First-principles data

According to r2SCAN+rVV10, the etch step (*Si)2SnF2 + F2(g) → (*Si)SnF3 + *SiF (F2 breaking the Sn-Si back bond; once the site has reacted with 1 F2; Sn in place of the reacting Si atom) on silicon (100) surface in the 2×1 reconstruction with one fluorine atom at each end of every dimer (in-plane cell area of 1.18 nm²) has a Δμ⊥ per cell (outward positive, post-step minus pre-step surface, any gas product gone) of -0.07 e Å. At the ωB97M-V/C-PCM//B3LYP-D4 level, Ge–O bond rupture in Ge(OH)3-OH on reaction with HF in aqueous medium (3 added explicit waters, c(etchant) = 1 mol/L, along the associative path) (remark: this method missed its lab check; in ωB97M-V/SMD it lies below a neighboring minimum, so is no barrier from that side) shows a ΔG‡(TS2, H transfer) measured from the separated reactants at 25 °C of 7.2 kJ mol⁻¹. At the transition-state theory on rev-vdW-DF2//r2SCAN+rVV10 level, the reaction N-H* + MoOF4 → N-MoOF3* + HF at a full inhibitor layer of acetylacetone (enol) (bound by Hacac + NH2* → C5H7O2* + NH3; 3.4 per nm²), less one molecule per cell, on amorphous Si3N4 with 4.3 NH2 and 4.3 NH per nm² (1.16 nm² cell, gas at 10 Pa) (remark: not checked against measurements; its edge-sharing tetrahedra may be unusually reactive; one patch of a glass that a learned potential made; the slab has a lower form; with estimated vibrations) shows a log10 of the net rate per site in s⁻¹ at 250 °C, for this reaction in the absence of competing ones of -7.5, a log10 of the net rate per site in s⁻¹ at 400 °C, for this reaction in the absence of competing ones of -5.9 and a log10 of the net rate per site in s⁻¹ at 550 °C, for this reaction in the absence of competing ones of -4.9. According to r2SCAN+rVV10, α-PbO2-type TiO2 with 1 In for Ti and 1 F for O in 8 formula units (lowest arrangement found, stress-free, space group P1) (remark: not checked against measurements; the α-PbO2-type cell's phonons weren't tested) has a smallest unit-cell parameter of 4.592 Å, a middle lattice parameter of 4.945 Å, a longest unit-cell edge of 5.566 Å, a V/f.u. of 31.60 Å^3 and a maximum displacement from an ideal lattice site of 0.21 Å. According to r²SCAN, the complex formed by tin replacing hafnium and carbon replacing oxygen (Sn_Hf–C_O) in monoclinic hafnium oxide (net charge -2, at the O lattice position having 4 Hf atoms 2.14 to 2.25 Å away) has a Bader charge of one Hf atom 2.9 Å from the defect center of 2.54 e, a Bader charge of one O atom 3.1 Å from the defect center of -1.30 e, a Bader charge of one O atom 3.2 Å from the defect center of -1.29 e, a Bader charge of one O atom 3.3 Å from the defect center of -1.30 e, a Bader charge of one O atom 3.4 Å from the defect center of -1.29 e and a Bader charge of one O atom 3.5 Å from the defect center of -1.35 e. According to ωB97M-V//ωB97X-D3(BJ), the gas-phase dissociation BF3(NHMe2) → BF2(NHMe2) + F (remark: not checked against measurements) has a bond strength (BDE, 0 K) of 7.45 eV. According to rev-vdW-DF2 on r2SCAN+rVV10 geometries, the reaction Al-O + H2O → Al-OH + H-O of one molecule with one Al-O bond in Al2O3 in the amorphous state (one bond chosen for a low-lying TS, d(Al–O) = 1.72 Å, ∠Al–O–Al = 127° and 148° from this bond, 4 O on the attacked Al, 3 Al on the leaving O) (remark: barely checked against measurements; a learned potential made the glass; other bonds change too; probably about 0.2 eV too low, to judge by coupled cluster on molecules; the search is unsure in glasses with a metal; the attacked bond doesn't fully break; includes a lasting rearrangement of the glass; a higher saddle may lie on the way) has a TS energy (relative to the isolated molecule and bare glass) of -0.15 eV. At the B2GP-PLYP-D3(BJ)//ωB97X-D3(BJ) level, the gas-phase DEA channel Pb(OH)3 + e⁻ → Pb(OH)2 + OH⁻ (remark: not checked against measurements) shows a thermochemical onset at 0 K of -0.93 eV.